Calculated properties

| crystal | space group | case | method | remark | result |
|---|---|---|---|---|---|
| α-cristobalite SiO₂(101) bearing 2.4 trimethylsiloxy groups and 2.4 OH per nm² | - | recoil ejection of Si(CH3)3 from the surface, kick along the outward normal to the group Si(CH3)3 as a whole, which has 1 Si-O bond to the surface and whose Si lies 2.25 Å below the highest atom, 1.63 nm² cell at 0 K, one trajectory after a recoil of 9.128 eV | r2SCAN molecular dynamics | - | kinetic energy of the Si(CH3)3 along the normal (at 11.8 fs) 7.38 eV; kinetic energy of the Si(CH3)3 along the normal (at 23.8 fs) 5.38 eV; kinetic energy of the Si(CH3)3 along the normal (at 37.3 fs) 3.79 eV; kinetic energy of the Si(CH3)3 along the normal (at 55.3 fs) 2.61 eV; kinetic energy of the Si(CH3)3 along the normal (at 74.8 fs) 1.96 eV; kinetic energy of the Si(CH3)3 along the normal (at 98.8 fs) 1.62 eV |
| OsAl | Pm-3m | Rh on Al's site, rich limits set by the pure elements or spontaneous vacancies, ignoring other compounds | r2SCAN meta-GGA | not checked against measurements | solution energy (Os-rich, Rh from bulk Rh) 1.19 eV; solution energy (Al-rich, Rh from bulk Rh) 2.08 eV |
| β phase of the clean GaAs(001)-c(4×4) surface | - | reaction H2Se(g) → SeH* + H* (dissociative adsorption) at the two atoms of one dimer (bare As and bare As), the dimer is the middle one of its block, 1.28 nm² cell | r2SCAN+rVV10 | - | zero-point correction to the activation barrier (from the adsorbed state) -0.04 eV; zero-point correction to the transition-state energy (relative to the separated reactants) -0.01 eV; zero-point correction to the adsorption energy before reaction 0.03 eV; zero-point correction to the reaction energy (from the separated reactants to the product) 0.05 eV |
| F on O's site in amorphous In-Zn oxide (In:Zn = 1:1) | - | at an O site originally bonded to Zn at 1.95 Å, In at 2.05 Å, In at 2.11 Å | HSE06 (relaxed in HSE06) | a learned potential made the glass; not checked against measurements; one site in one model; includes a lasting rearrangement of the glass | Fermi level, counted upwards from the conduction band minimum, at which the ion takes two electrons and parts into a neutral O vacancy and a distant ion (charge +1) 0.76 eV |
| iron adatom on tantalum (100) | - | - | r2SCAN+rVV10 | functionals disagree on its spin | distance to the nearest Ta atom (at its lowest site) 2.55 Å; height above the clean surface's outermost atom (at its lowest site) 1.41 Å; Bader charge (at its lowest site) -0.70 e; magnitude of its Hirshfeld spin moment (at its lowest site) 2.37 μB |
| InGaZnO₄ in a low-density amorphous state at 4.75 g/cm³ | - | Ga atom (neighbours O at 1.84, 1.87 and 1.88 Å; H at 1.61 Å; nearest metal Zn at 3.18 Å; 1.61 Å from the defect) at an O vacancy holding two H (charge 0; as two H on metals; the missing O was bonded to 2 In, 1 Ga and 1 Zn; nearest metals In at 2.0 Å, Ga at 2.3 Å, Zn at 2.6 Å, In at 2.6 Å and Zn at 3.5 Å) | r2SCAN meta-GGA | not checked against measurements; a learned potential made the glass; includes a lasting rearrangement of the glass; with the core hole its sign may differ | initial-state Ga 1s binding-energy shift (relative to its element's mean in the defect-free film) 0.38 eV; initial-state Ga 1s binding-energy shift (relative to the same atom without the defect) 0.17 eV |
| O vacancy near the SiO₂/Si₀.₇₅Ge₀.₂₅(110) interface, Si₀.₇₅Ge₀.₂₅ coherently strained to Si | - | 5.1 Å into the amorphous SiO2 from interface 1, at a site bonded to 2 Si | HSE06 hybrid DFT | one site in one model; one charge is only metastable; its rebonding leaves an atom further out short of a bond; the defect moves or rebonds away from this site; not converged with the cell's size; this method missed its lab check; includes rebonding | mass-weighted displacement ΔQ between the charge states (+2/0) 13.3 amu^½ Å |
| a free-standing (112) film of 7 cation layers cut from tetragonal (P42/nmc) Hf0.5Zr0.5O2 | - | indexed on a 3.6 × 3.6 × 5.2 Å cell, Hf and Zr in alternate planes, bare | r2SCAN+rVV10 | not checked against measurements; it may have no barrier to the lower form; only metastable; the k-mesh can miss a band edge | electron affinity (from the bulk band edge, face with the higher vacuum level) 2.42 eV; electron affinity (from the bulk band edge, face with the lower vacuum level) 2.29 eV |
| α-Al2O3 | R-3c | C on O's site next to C on O's site, charge -1, spin 1/2, about C1 symmetry, nucleus: Al with 5 O at 1.81 to 2.12 Å and 1 C at 1.99 Å, 1.99 Å from the atom with the most spin | PBEsol on HSE06 geometries | the isotropic part lacks core polarization | isotropic ²⁷Al hyperfine coupling a 15.1 MHz; axial ²⁷Al hyperfine coupling b (A∥ = a + 2b) 2.71 MHz |
| Ga-substituted wurtzite ZnO (cation-site fraction 12.5%) with compensating cation vacancies (cation-site fraction 6.25%) | - | stress-free, one quasi-random Zn39Ga6O48 cell | HSE06 hybrid DFT | not checked against measurements | lattice constant a 3.253 Å; lattice constant c 5.193 Å |
| amorphous In-Ga-Zn-O (In:Ga:Zn = 2:3:1) | - | O atom (bonded to 1 In and 2 Ga; 3.96 Å from the defect) at an O vacancy holding one H (charge -1; as H on metal; the missing O was bonded to 2 In and 2 Ga; nearest metals In at 1.6 Å, In at 2.1 Å, Ga at 2.2 Å, Ga at 2.3 Å and Zn at 3.4 Å) | r2SCAN meta-GGA | such values missed their lab check; a learned potential made the glass; metals trap two of the electrons, and in HSE06 such forms are almost never as stable as charge +1 | quadrupole coupling C_Q of ¹⁷O 4.89 MHz; field-gradient asymmetry η 0.41 |
| the aqueous equilibrium [WO2(OH)2(H2O)2] + C7H6O3 ⇌ [WO(C7H4O3)(OH)2(H2O)] + 2 H2O | - | ligand, in any protonation state: salicylate | r2SCAN-D4/SMD//B3LYP-D4 with no outer waters | not checked against measurements, and ωB97M-V/SMD's mean absolute error on binding constants is 9.3 log units | log10 of the equilibrium constant at 25 °C 0.9 |
| amorphous Ga2O3 | - | O atom (neighbours Ga at 1.81 Å (which has 4 O), Ga at 1.86 Å (5 O), Ga at 2.08 Å (4 O); 2.18 Å from the defect) at an O vacancy (charge 0; the missing O was bonded to 3 Ga; nearest metals Ga at 1.4 Å, Ga at 1.7 Å, Ga at 2.3 Å, Ga at 3.0 Å and Ga at 3.6 Å) | r2SCAN meta-GGA | such values missed their lab check; a learned potential made the glass | quadrupole coupling C_Q of ¹⁷O 4.12 MHz; field-gradient asymmetry η 0.67 |
| Al7BN8 | Cm | Gd on B's site, an ordered alloy | r2SCAN meta-GGA | - | unpaired electrons outside 4f shells (charge +1) 1; unpaired electrons outside 4f shells (charge 0) 0.0 |
| gas-phase dissociation Mg(EtCp)F⁺ → MgF⁺ + EtCp | - | - | ωB97M-V//ωB97X-D3(BJ) | not checked against measurements | dissociation energy at 0 K 2.91 eV |
| encounter complex for gas-phase conversion of WH₂(O)F₂ and BH₃ into WH₃(O)F and BH₂F by ligand exchange | - | singlet | ωB97X-D3(BJ) | - | B-F distance (bond that the reaction forms) 3.03 Å; B-F Mayer bond order (bond that the reaction forms) 0.00 |
| transition state of the gas-phase ligand exchange Ti(N(CH3)2)2Cl2 + Si2H6 → TiH(N(CH3)2)2Cl + SiH3SiH2Cl | - | singlet path | ωB97X-D3(BJ) | - | Si-Cl distance (forming bond) 2.28 Å; Si-Cl Mayer bond order (forming bond) 0.69 |
| reaction Mo(cyclo[CCHCHCHCH])(Cp)* → Mo(Cp)* + cyclo[CCHCHCHCH]* on Mo(111) | - | - | RPBE//rev-vdW-DF2 | an adsorbate's ring lies on the surface, and has nearly left its metal; the barrier may be far too high, as the path may not begin at the reactant's lowest pose | activation barrier from the adsorbed reactant 1.05 eV |
| gaseous RuI(CO)4 | - | name: tetracarbonyliodoruthenium | G0W0@ωB97X-D3(BJ)//ωB97X-D3(BJ) | not checked against measurements | binding energy of occupied level 7 (counted from the highest, with levels of like energy grouped) 10.8 eV; binding energy of occupied level 8 (counted from the highest, with levels of like energy grouped) 10.9 eV; binding energy of occupied level 9 (counted from the highest, with levels of like energy grouped) 11.1 eV; binding energy of occupied level 10 (counted from the highest, with levels of like energy grouped) 15.1 eV; binding energy of occupied level 11 (counted from the highest, with levels of like energy grouped) 16.1 eV; binding energy of occupied level 12 (counted from the highest, with levels of like energy grouped) 16.5 eV |
| transition state of the gas-phase reaction HfCp2Cl2 + cyclo[OSiH2OSiH2OSiH2] → Hf(OSiH2OSiH2OSiH2(cyclo[CHCHCHCHCH]))CpCl2 | - | singlet path; second reactant: a molecular model of a siloxane ring of three Si; surface modeled: silica | ωB97X-D3(BJ) | another of the model's groups binds in the highest saddle, which may lie too low | Si-C distance (forming bond) 2.36 Å; Si-C Mayer bond order (forming bond) 0.35 |
| *Hf(NH₃)Cl → *Hf(NH₂)Cl + *H on the Hf/N-terminated HfN(100) facet | - | - | optB88-vdW//rev-vdW-DF2 | this method puts whole depositions too far uphill | reaction energy (each species adsorbed separately) -1.96 eV |
| bare Ir(111) | - | ordered monolayer of the alkyne C10H18 (R-C≡CH → RCC* + ½ H2, R = octyl), 3.93 molecules per nm², 1 per cell | optB88-vdW on rev-vdW-DF2 geometries | not checked against measurements; noisy by about 0.05 eV | work function of the uncoated surface 5.77 eV |
| platinum dialuminide | Fm3̄m | substitutional Li impurity at the Al site | optB86b-vdW on r2SCAN geometries | not checked against measurements | solution energy (against bulk Li and bulk Al) 0.77 eV |
| zinc-blende SiGe | - | vacancy-P pair (V_Ge–P_Si), an ordered alloy, net spin 1 μB at charge 0 and 0 μB at charge -1 | r2SCAN meta-GGA | the same atoms are lower as another defect; this method missed its lab check | transition level above valence band (0/-1) 0.23 eV; transition level below conduction band (0/-1) 0.55 eV |
| Ga on Al's site near the interface of amorphous Al2O3 on amorphous InGa3Zn2O8 | - | 5.1 Å into the amorphous Al2O3 from interface 1, at a site bonded to 6 O, Fermi level at the VBM of amorphous InGa3Zn2O8, against α-Ga and fcc Al | r2SCAN meta-GGA | one site in one model; not checked against measurements | formation energy (charge +1) 2.99 eV; formation energy (charge 0) 3.21 eV |
| WSi2 | I4/mmm | dissolved Pd, rich limits set by the pure elements or spontaneous vacancies, ignoring other compounds | r2SCAN meta-GGA | this method missed its lab check; may not be converged with the cell's size; this route is in doubt | equilibrium activation energy of diffusion by W vacancies, from its most stable site (W-rich) 10.44 eV; equilibrium activation energy of diffusion by Si vacancies, from its most stable site (W-rich) 2.49 eV; equilibrium activation energy of diffusion by W vacancies, from its most stable site (Si-rich) 8.89 eV; equilibrium activation energy of diffusion by Si vacancies, from its most stable site (Si-rich) 3.74 eV |
| amorphous In-Ga oxide (In:Ga = 1:5) | - | O atom (bonded to 1 In and 2 Ga at 1.84 to 2.20 Å), defect-free, quenched sample 5 | LAK on r2SCAN geometries | such values missed their lab check; a learned potential made the glass | quadrupole coupling C_Q of ¹⁷O 5.93 MHz |
| amorphous In-Ga-Zn-O (In:Ga:Zn = 3:2:1) | - | In atom (bonded to 5 O; 3.79 Å from the defect) at interstitial H (charge -1; as H on metal; nearest metals In at 1.9 Å, In at 1.9 Å, Zn at 2.3 Å, In at 2.7 Å and Ga at 3.3 Å) | HSE06 on r2SCAN geometries | such values missed their lab check, which had only other elements; a learned potential made the glass; usually not the lowest form at this charge | quadrupole coupling C_Q of ¹¹⁵In -263 MHz |
| oxygen vacancy near the interface between amorphous Al₂O₃ and SnO(001) | - | 2.7 Å into the SnO from interface 1, total charge 0, reaction: the O vacancy + H2 → 2 H on its cations | HISS | one path at one site in one model; not checked against measurements | forward barrier 1.14 eV; reverse barrier 0.94 eV; reaction energy (final less initial state) 0.19 eV |
| AlSb | F-43m | in tension along [110], other stresses relaxed | r2SCAN meta-GGA | - | transverse strain (along [001], at 30% tensile strain) -23.2 % |
| elemental silicon-I | - | Zn-Bi pair (Zn_Si–Bi_Si), charge 0, spin 1/2, about Cs symmetry, nucleus: Si with 4 Si at 2.35 to 2.36 Å, 6.05 Å from the atom with the most spin, mean of 2 alike | HSE06 hybrid DFT | probably depends on the cell's size; the isotropic part lacks core polarization | isotropic ²⁹Si hyperfine coupling a -6.24 MHz; axial ²⁹Si hyperfine coupling b (A∥ = a + 2b) -3.91 MHz |
| bare rutile SnO2(110) | - | etch step ClF3(g) → ClF2 (on 1 O) + F (on 1 Sn) (ClF3 breaking its Cl-F bond), 1.29 nm² cell | r2SCAN+rVV10 | not checked against measurements; sensitive to the slab's thickness | adsorption energy before reaction (negative if bound) -1.14 eV; reaction energy (from the separated reactants to the product) -2.41 eV |